| Compound | System | Functional | Remark | Result |
|---|---|---|---|---|
| Sc-doped polar orthorhombic ZrO₂ (Pca2₁) with Sc on 12.5% of cation sites and charge-compensating vacancies on 3.12% of O sites | σ = 0, single SQS configuration, Zr₂₈Sc₄O₆₂ | DFT-HSE06 | not checked against measurements; the polar phase is strongly distorted | calculated energy band gap (counting any defect levels) 5.25 eV |
| low-cristobalite SiO₂(101) with surface chlorine at an areal density of 4.9 nm⁻² | surface O atom (bonded to 2 Si; 2.3 Å below the surface's top heavy atom; one of 8 alike) | r²SCAN ΔSCF on r²SCAN+rVV10 geometries | its lab check passed, but had no case like this | EB(O 1s) (E_vac = 0, calibrated to one experimental line) 538.48 eV; O 1s binding energy shift relative to the substrate peak 0.03 eV; initial-state component of the O 1s binding energy shift with respect to the substrate line -0.01 eV; final-state (screening) contribution to the O 1s binding energy shift from the substrate line 0.04 eV |
| m-zirconia | oxygen self-interstitial, charge -1, spin 1/2, about C1 symmetry, nucleus: Zr with 8 O at 2.08 to 2.33 Å, 2.11 Å from the atom with the most spin | PBEsol on HSE06 geometries | this charge is never the stable one; the isotropic part is numerically unsure by about 3 MHz; the isotropic part lacks core polarization | isotropic hyperfine parameter a for zirconium-91 12.0 MHz |
| gas-phase ligand exchange Pt(MeCp)(CH3)3 + SiH2Cl2 → PtH(MeCp)(CH3)2 + SiHCl2CH3 | - | ωB97X-D3(BJ) | - | molar reaction entropy ΔrS at T = 298 K and p = 1 bar 5.8 J/(mol K); zero-point energy correction to the reaction enthalpy 1.3 kJ/mol |
| amorphous InGaZnO₄ | O atom (bonded to 2 In and 1 Ga; 2.49 Å from the defect) at interstitial H (charge -1; as H on metal; nearest metals Zn at 1.7 Å, Zn at 1.7 Å, Ga at 2.2 Å, In at 2.8 Å and In at 3.0 Å) | DFT-r2SCAN | such values missed their lab check; a learned potential made the glass; usually not the lowest form at this charge | C_Q(¹⁷O) 4.72 MHz; EFG tensor asymmetry 0.57 |
| isolated neutral Be–Ta diatomic system | screened-to-unscreened ratio of the internuclear potential, for the lowest state found | scalar-relativistic r²SCAN | not checked against measurements; lacks spin-orbit coupling, which matters here | screening function φ(1.3 Å) 0.00296; screening function φ(1.4 Å) 0.00212; screening function φ(1.5 Å) 0.00147; screening function φ(1.6 Å) 0.000988; screening function φ(1.8 Å) 0.000213; screening function φ(2 Å) -0.000441 |
| amorphous In-Ga oxide (In:Ga = 3:1) | O atom (bonded to 3 In at 2.01 to 2.16 Å), defect-free, quenched sample 2 | r²SCAN with semicore states | such values missed their lab check; a learned potential made the glass | C_Q(¹⁷O) 3.76 MHz |
| sinoite (disilicon dinitride oxide) | copper substituting for silicon, charge 0, spin 3/2, about C1 symmetry, nucleus: N with 2 Si at 1.75 to 1.77 Å and 1 Cu at 1.89 Å, 1.89 Å from the atom with the most spin | DFT-HSE06 | - | a_iso(¹⁴N) 22.5 MHz; axial part b of the ¹⁴N hyperfine interaction (A∥ = a_iso + 2b) 10.3 MHz; quadrupolar coupling constant CQ for nitrogen-14 3.63 MHz; asymmetry parameter of the electric-field-gradient (EFG) tensor 0.06; net unpaired spin inside the atomic Voronoi polyhedron 0.883 electrons; site-projected net spin of s character (PAW sphere) 0.033 electrons |
| reaction H2O* + O* → 2 OH* on Si-terminated tetragonal MoSi2(112) precovered with 14.5 O per nm² | surface cell area 1.24 nm² | r²SCAN+rVV10//rev-vdW-DF2 | not checked against measurements; the surface itself rearranges; the layer rearranges into a lower form than its reference; the layer has a lower arrangement that the search missed; may include a further rebuilding of the surface | ΔrE for separately adsorbed species 0.09 eV |
| the Σ19 (331)[1-10] symmetric tilt grain boundary in fluorite NiSi2 | - | DFT-r2SCAN | - | shortest nickel-nickel distance 2.89 Å; minimum Ni-Si distance 2.27 Å; shortest silicon-silicon distance 2.31 Å |
| O-covered Ir(111) (0.25 ML, fcc sites, 2×2) | surface O atom (bonded to 3 Ir; level with the surface's top heavy atom; one of 4 alike) | r²SCAN ΔSCF on r²SCAN+rVV10 geometries | - | EB(O 1s) (EF = 0, calibrated to one experimental line) 530.22 eV |
| In adatom on porous free-standing graphene lacking one six-atom ring, with 6 in-plane O atoms taking the place of the rim atoms | - | HSE06+rVV10 on r²SCAN+rVV10 geometries | the same calculation in r2SCAN+rVV10 missed its lab check | E_bind at the most favourable binding site, free-atom reference, positive when bound 1.15 eV; saddle-point energy for permeation relative to the free atom -1.14 eV; energy of the lowest-energy site referenced to the adatom on the pristine sheet -0.21 eV; energy difference between the penetration transition state and an adatom on the pristine sheet, positive if the transition state is higher -0.20 eV |
| unsupported (001) nanosheet comprising 6 cationic layers of orthorhombic Pca21-HfO₂ | P ∥ c, 1×2 supercell of area 52 Å², 2 OH⁻/H⁺ adsorbate pairs on the +/− polar faces, 2 Sc on Hf sites plus 1 V_O, dopants in the first cation layer at the + face | LDA on r²SCAN+rVV10 geometries | not checked against measurements | solution energy (taking up bixbyite Sc2O3 and giving off monoclinic HfO2) 0.094 eV per Sc |
| reaction Rh(acac)2* → Rh(CH3C(O)CHC(CH2)O)(acac)* + H* on Si-terminated MnP-type RhSi(011) (axes b < a < c) | acac: acetylacetonate | harmonic transition-state theory on r²SCAN+rVV10//rev-vdW-DF2 | the same calculation in rev-vdW-DF2 missed its lab check on barriers | log10 k_fwd (s⁻¹) at 200 °C 5.5; log10 k_fwd (s⁻¹) at 300 °C 6.6; log10 k_fwd (s⁻¹) at 400 °C 7.4; log10 of the reverse rate constant in s⁻¹ at 300 °C, per site at unit coverages 10.0 |
| unsupported (011) nanosheet comprising 8 cationic layers of orthorhombic Pca21-HfO₂ | polar axis: c, in-plane lattice: relaxed, areas: as cut, surfaces: bare, face labels: by as-cut polarization | r²SCAN+rVV10 | not checked against measurements; the film left that phase as it relaxed, and what it became depends on the search | avg. bond length (cation layer no. 1 from the +P surface) 2.100 Å; avg. bond length (cation layer no. 2 from the +P surface) 2.128 Å; avg. bond length (cation layer no. 3 from the +P surface) 2.114 Å; avg. bond length (cation layer no. 4 from the +P surface) 2.118 Å; avg. bond length (cation layer no. 5 from the +P surface) 2.118 Å; avg. bond length (cation layer no. 6 from the +P surface) 2.114 Å |
| intergranular nitrogen diffusion along the Σ3(111)[11̄0] symmetrical tilt boundary in fcc rhodium | - | DFT-r2SCAN | this method missed its lab check | segregation energy, E_seg, with respect to the most stable bulk site in Rh (negative for attraction) 0.00 eV |
| non-crystalline In–Ga–Zn oxide with [In]:[Ga]:[Zn] = 4:2:3 | Zn atom (bonded to 4 O at 1.88 to 2.03 Å), melt-quench model no. 2, without defects | DFT-r2SCAN | such values missed their lab check; a learned potential made the glass | ⁶⁷Zn C_Q 20.8 MHz; EFG tensor asymmetry 0.54 |
| zinc blende boron nitride | aluminum substituting for boron, charge-neutral | r²SCAN + T-matrix | not checked against measurements | frequency of resonant phonon scattering 11 THz |
| gas-phase reaction ZrBr4 → ZrBr3 + Br | - | CCSD(T)//PBE0-D3(BJ) | not checked against measurements | enthalpy of bond dissociation at 298 K 406.3 kJ/mol |
| magnesium oxide | potassium substituting for magnesium | DFT-HSE06 | - | shortest K–O bond length, q = 0 2.22 Å; off-center displacement of K (charge state 0) 0.03 Å; shortest K–O bond length, q = -1 2.32 Å; off-center displacement of K (charge state -1) 0.00 Å |
| β-Si₃N₄(0001) surface terminated with 6.0 OH nm⁻² and 6.0 NH nm⁻² | reaction O-H* + RuCp2 → O-Ru(C5H5)* + CpH (RuCp2 = bis(cyclopentadienyl)ruthenium), 1.50 nm² surface unit cell, gas-phase pressure of 10 Pa | transition-state theory on rev-vdW-DF2//r²SCAN+rVV10 | not checked against measurements; the slab has a lower form | Ea,des of the gaseous product at 250 °C (Arrhenius) 1.35 eV; lg(k_des/s⁻¹) for gaseous product desorption, T = 250 °C 6.0 |
| aqueous cleavage of the Si-O bond of SiF3-OPO(OH)2 (a cluster model of phosphosilicate glass) by water (helped by H3PO4) | explicit solvation by 3 further H2O, 1 mol dm⁻³ etchant, by an associative mechanism | ωB97M-V/SMD//B3LYP-D4 | this method missed its lab check | ΔG of the reactant complex vs. separated reactants (25 °C) 1.3 kJ/mol; G_rel of the 1st TS (forming Si–O bond, 25 °C, zero at separated reactants) 4.1 kJ/mol; Gibbs free energy at 25 °C of adduct intermediate Int1 referenced to the infinitely separated reactants -17.6 kJ/mol; relative Gibbs energy of TS2 (hydrogen transfer, 25 °C, separated reactants as zero) -2.9 kJ/mol; G(INT2, adduct) − G(separated reactants) at 25 °C -29.2 kJ/mol; Gibbs energy ΔG of the Si–O bond-breaking transition state TS3 at 25 °C referenced to infinitely separated reactants -4.8 kJ/mol |
| the gas-phase dissociative ionization e⁻ + Co(O2CH) → Co⁺ + O2CH + 2 e⁻ | - | r²SCAN-D4//ωB97X-D3(BJ) | not checked against measurements | thermodynamic threshold (T = 0 K) 11.65 eV |
| non-crystalline In–Ga–Zn oxide with [In]:[Ga]:[Zn] = 5:1:3 | Zn atom (bonded to 4 O; 3.92 Å from the defect) at interstitial H (charge -1; as a hydroxyl; nearest metals Zn at 2.4 Å, In at 2.5 Å, In at 2.6 Å, In at 2.9 Å and In at 3.1 Å) | HSE06 on r²SCAN geometries | such values missed their lab check; a learned potential made the glass; it may ionize in a larger cell; metals trap two of the electrons, and in HSE06 such forms are almost never as stable as charge +1; includes a lasting rearrangement of the glass | ⁶⁷Zn C_Q 24.4 MHz |
| a-Si₄O₅N₂ | one Xe atom, lowest-energy site in one cell, centered 2.58 Å from the nearest atom of the pristine glass, shortest contact Xe–O 2.91 Å | rev-vdW-DF2 on r²SCAN+rVV10 geometries | not checked against measurements; a learned potential made the glass | solution energy E_sol (gas-phase reference, negative = bound) 0.71 eV |
| the reaction CH3C(C)CC(CH3)CHO* + O* → CH3C(C)CC(CH3)CO* + OH* on Ru(10-11) | - | RPBE//rev-vdW-DF2 | a lower path, on which other bonds change too, may exist | ΔE‡ from the separately adsorbed reactants 1.50 eV |
| isolated neutral Cl–Ca diatomic system | lowest state found, referenced to the free atoms | scalar-relativistic PBE0 | not checked against measurements | pair potential V(r) at r = 0.45 Å 1048.7 eV; pair potential V(r) at r = 0.5 Å 792.2 eV; pair potential V(r) at r = 0.6 Å 483.7 eV; pair potential V(r) at r = 0.7 Å 316.4 eV; pair potential V(r) at r = 0.8 Å 205.4 eV; pair potential V(r) at r = 0.9 Å 130.8 eV |
| electron-impact ion-pair formation from gas-phase MnCl₃ giving MnCl₂⁺ and Cl⁻ | - | CCSD(T)//ωB97X-D3(BJ) | not checked against measurements; spin-contaminated | thermodynamic threshold (T = 0 K) 8.85 eV |
| pristine (100) surface of TiN | trichloro(propyl)silane adsorbed, 1.16 nm² supercell | r²SCAN+rVV10 | - | adsorption-induced change in cell dipole moment, positive with the positive end outward -0.39 e Å; ΔWF upon adsorption 0.58 eV; zero-point energy correction to the adsorption energy 0.02 eV; ΔS_ads^harm at 250 °C, 1 bar -205 J/(mol K) |
| aqueous-phase reaction between CH₃C(O)OOH and SiH₂(OH)(SiH₂SiH₃) forming CH₃COOH and SiH₂(OH)(OSiH₂SiH₃) | purely implicit solvation in pure water, undissociated molecules at 1 M | PBE0-D3(BJ)/SMD//B3LYP-D4 | checked against only a few measurements | ΔG_rxn at 25 °C -497.2 kJ/mol |
| CuAu-I ordered InGaAs₂ | magnesium hopping between interstitial positions, an ordered alloy, path: the lowest for long-range travel within one plane, charge +2 | DFT-PBEsol | a rival form or path lies close; not checked against measurements | minimum eigenvalue of ΔPij = Pij(saddle) − ⟨Pij(ground state)⟩, averaged over orientations, P being the elastic dipole tensor (positive for expansion) -1.4 eV; middle eigenvalue of ΔP = P_saddle − ⟨P_ground state⟩, with ⟨ ⟩ the average over orientations (positive for lattice expansion) 2.0 eV; maximum eigenvalue of the elastic dipole difference P_saddle − ⟨Pgs⟩, with ⟨ ⟩ the average over orientations (positive = expansive) 2.9 eV |
| (100) crystal plane of beta-phase ZrF₄, as a surface | reaction ZrH* + 3 F* → Zr vacancy + ZrHF3(g) at a top Zr atom (originally bonded to 6 F), 1.54 nm² surface cell | HSE06-D3(BJ)//r²SCAN+rVV10 | not checked against measurements | E_des of the etch product 3.07 eV |